Computed values

gas-phase reaction Ir(MeCp)(cod) → Ir(cod) + MeCp, cod: 1,5-cyclooctadiene / PBE0-D3(BJ) / shortest Ir-C distance to the leaving ligand in the reactant 2.183 Å / longest Ir-C distance to the leaving ligand in the reactant 2.278 Å / total Wiberg-Mayer bond order to the leaving ligand 1.24 / Bader charge on the leaving ligand in the reactant -0.23 e / electronic dissociation energy to unrelaxed fragments 523 kJ/mol
the gas-phase reaction IrCp(cod) → IrCp + cod, cod: 1,5-cyclooctadiene / PBE0-D3(BJ) / shortest Ir-C distance to the leaving ligand in the reactant 2.091 Å / longest Ir-C distance to the leaving ligand in the reactant 2.105 Å / total Wiberg-Mayer bond order to the leaving ligand 2.29 / Bader charge on the leaving ligand in the reactant -0.32 e / electronic dissociation energy to unrelaxed fragments 712 kJ/mol
gas-phase reaction IrCp(C4H6) → Ir(C4H6) + Cp, C4H6: butadiene / PBE0-D3(BJ) / shortest Ir-C distance to the leaving ligand in the reactant 2.178 Å / longest Ir-C distance to the leaving ligand in the reactant 2.248 Å / total Wiberg-Mayer bond order to the leaving ligand 1.42 / Bader charge on the leaving ligand in the reactant -0.23 e / electronic dissociation energy to unrelaxed fragments 591 kJ/mol
gas-phase reaction Ir(C5Me5)(cod) → Ir(C5Me5) + cod, cod: 1,5-cyclooctadiene / PBE0-D3(BJ) / shortest Ir-C distance to the leaving ligand in the reactant 2.091 Å / longest Ir-C distance to the leaving ligand in the reactant 2.106 Å / total Wiberg-Mayer bond order to the leaving ligand 2.23 / Bader charge on the leaving ligand in the reactant -0.39 e / electronic dissociation energy to unrelaxed fragments 712 kJ/mol
gas-phase reaction IrCp(cod) → Ir(cod) + Cp, cod: 1,5-cyclooctadiene / PBE0-D3(BJ) / shortest Ir-C distance to the leaving ligand in the reactant 2.193 Å / longest Ir-C distance to the leaving ligand in the reactant 2.273 Å / total Wiberg-Mayer bond order to the leaving ligand 1.24 / Bader charge on the leaving ligand in the reactant -0.25 e / electronic dissociation energy to unrelaxed fragments 528 kJ/mol